Bi4S3Te3 in R3m, +2% uniaxial strain along [1-100], other dimensions held | PBE+D3(BJ) | average nearest-neighbor distance ⟨d_NN⟩: 2.960 Å | minimum first-shell distance around Te: 3.025 Å | largest Te–ligand distance in the first coordination shell: 3.048 Å
ε-CoSi, under biaxial strain of +1% in the (001) plane, other dimensions fixed | PET-OMAD-S (machine-learned potential) | frequency of the lowest Γ-point optical mode (negative values denote imaginary frequencies): 173.1 cm⁻¹
Ta2LiKO6 in R3, rhombohedral, under biaxial strain of +1.5% in the (0001) plane, other dimensions fixed | PBEsol | theoretical E_gap: 2.55 eV
ordered SnS0.75Te1.25 in Pm, monoclinic | rev-vdW-DF2 | formation energy per atom: -0.21 eV/atom
δ-HAlO2 in Pmn21, orthorhombic | revPBE (remark: doubtful: it includes the strain energy of another functional's geometry) | energy difference ΔE with respect to the Pnma phase: 34.34 meV per atom
WAs in P63mc | LDA | electronic DOS in a window of about ±0.2 eV centered on the Fermi energy: 0.969 states/eV per atom | average Fermi velocity: 3.442 10⁵ m/s
VSeTe, 2D form, isotropic in-plane strain of +1% | AM05 | highest spin moment of any atom: 1.227 μB
anatase TiO2 in I41/amd | PBEsol | theoretical min. direct gap: 2.414 eV; vs experiment: smallest direct gap = 3.5 eV (anatase)